Computed values

According to r²SCAN+rVV10, the reaction AsH2C(CH3)3(g) + CH3* → AsHC(CH3)3* + CH4(g) (exchange with a surface group; the molecule's H atom bonds to the surface group's C atom, and the rest of the molecule stays on the surface) at a surface Ga atom on otherwise uncovered (110) surface of GaAs (a neighbouring As bears H, 1.35 nm² cell) has a transition-state interatomic distance of the H–C bond made in the reaction of 1.43 angstrom, a transition-state interatomic distance of the As–H bond broken in the reaction of 1.84 angstrom, a transition-state interatomic distance of the Ga–C bond broken in the reaction of 2.16 angstrom and a lower bound on the imaginary mode frequency at the first-order saddle point of 1142 cm^-1.

At the LAK on r²SCAN geometries level, the 12 Zn atoms in a-In–Ga–Zn–O with cation ratio In:Ga:Zn = 4:1:1 (defect-free, quenched sample 6) (remark: such values missed their lab check; a learned potential made the glass) shows a mean absolute ⁶⁷Zn quadrupolar coupling constant C_Q over all sites of 20.3 MHz, an average magnitude of C_Q(⁶⁷Zn) for the 9 Zn atoms bonded to 4 O of 21.1 MHz and an average magnitude of C_Q(⁶⁷Zn) for the 3 Zn atoms bonded to 5 O of 17.6 MHz.

According to LAK on r²SCAN geometries, the 24 Zn atoms in non-crystalline In-Zn oxide of metal composition In:Zn = 2:1 (defect-free, quenched sample 3) (remark: such values missed their lab check; a learned potential made the glass) has a mean absolute ⁶⁷Zn quadrupolar coupling constant C_Q over all sites of 23.4 MHz, an average magnitude of C_Q(⁶⁷Zn) for the 19 Zn atoms bonded to 4 O of 23.6 MHz and an average magnitude of C_Q(⁶⁷Zn) for the 4 Zn atoms bonded to 5 O of 15.6 MHz.

At the PBEsol (partly with r²SCAN force constants) + T-matrix and Boltzmann transport level, boron at the nitrogen position (B_N) in hexagonal GaN (charge -1, 1 unpaired electron, no free-carrier scattering, 1e20 defects/cm³, averaged over directions) (remark: the same calculation in r2SCAN missed its lab check on dopants that give free carriers; the defect's scattering is probably a little low; leaves out scattering by the defect's spin or reorientation; the change in the bonds probably reaches beyond the atoms calculated; from a small supercell, whose images affect the defect strongly) shows a phonon thermal conductivity kph at room temperature for a Casimir length of 20 nm of 16.2 W m⁻¹ K⁻¹, a phonon thermal conductivity kph at room temperature for a Casimir length of 100 nm of 35.2 W m⁻¹ K⁻¹ and a phonon thermal conductivity kph at room temperature for a Casimir length of 1000 nm of 60.9 W m⁻¹ K⁻¹.